{"formula": "PdNb2Si2", "sg": "#71", "case": "+1.5% [100] uniaxial strain", "xc": "DFT-PBEsol", "lowest optical phonon frequency at Γ (imaginary shown as negative) [cm⁻¹]": 116.3}
{"formula": "TaCoRh", "sg": "C2/m", "xc": "DFT (r2SCAN)", "shortest Rh–X distance (X in the first shell) [Å]": 2.627, "longest Rh bond length in the first coordination shell [Å]": 2.788}